Simulation summary

CoVS3 (P21/m, No. 11), (100) face, 17.5 Å slab
functional: HSE06
work function: 6.18 eV

TaRh (Pmma, No. 51), (100) face, 13.6 Å slab
functional: PBEsol
work function: 4.52 eV

SrCuMnSe3 (P21/m, No. 11), neutral Sr monovacancy (VSr), 24-site supercell, all Δμ = 0 relative to the elemental phases
functional: r²SCAN
defect formation energy: 4.78 eV

pyrite-type SnN2, (001) face, 5.1 Å slab
functional: r²SCAN
electron affinity: 3.88 eV

Ti3Ni4Ge2Si2 (C2/m, No. 12), Pd-for-Ni substitution (PdNi), substituted fraction x = 1/12
functional: r2SCAN+rVV10
remark: doubtful: it includes the strain energy of another functional's geometry
substitution energy: 0.35 eV

Ru2RhAl3 (P-3m1, No. 164), (10-10) face, 14.6 Å slab
functional: WC
work function: 4.38 eV

LaYBi (I4/mmm), Zr substituting for La, 1 in 10
functional: r²SCAN
lattice constant a: 4.525 Å
lattice constant c: 17.93 Å
mean distance from the doped site to its 8 nearest neighbours: 3.262 Å
change in volume per atom: -1.362 %

BaCaCu2Si2 (P-3m1)
functional: HSE06
calculated band gap: 0.00 eV

Hf2TaSSe5, neutral Hf monovacancy (VHf) (next to 2 S and 4 Se) in a sheet, calculated in a cell of 27 atoms
functional: r²SCAN
height between the outermost atoms: 3.196 Å
mean outward shift of the defect site's first shell of neighbours: 0.042 Å
largest shift of a host atom: 0.214 Å

Ga6PAs5 (Pm), Si substituting for Ga (site 3 of 6), 1 in 12
functional: LDA
remark: doubtful: it includes the strain energy of another functional's geometry
substitution energy: 1.26 eV

Sc2Ag3Ga2 (C2/m)
functional: HSE03
density of states within about 0.4 eV of the Fermi level: 0.465 states/eV per atom

SrSn5Te6 (C2/m, No. 12), (010) face, 13.5 Å slab
functional: PBEsol
calculated smallest direct gap: 0.560 eV